{"formula": "reaction RuF* → Ru* + F* on Ru(0001) precovered with 7.9 SiF per nm²", "case": "1.02 nm² cell", "xc": "harmonic transition-state theory on optB88-vdW//rev-vdW-DF2", "remark": "the same calculation in rev-vdW-DF2 missed its lab check on clean surfaces' barriers; the layer has a lower arrangement that the search missed; the barrier may be too high, as the path starts above the reactants' lowest state; counts from the reactant's rearranged layer; the top may be too high, as its layer is in a higher form than the reactant's; the search may have missed a lower arrangement of the layer; a lower path, on which other bonds change too, may exist", "log10 of the backward rate constant in site⁻¹ s⁻¹ at 300 °C and unit coverages": -3.4}